DFT results

| formula | space group | case | theory | result |
|---|---|---|---|---|
| monoclinic CaLaFeSnO6 | Pc, #7 | - | r2SCAN | Wulff area fraction of the main facet family 25 % |
| Hf2Ti2N3 | C2/m | (31-1) surface | RPBE | DFT-RPBE adsorption energy E_ads of N -2.08 eV |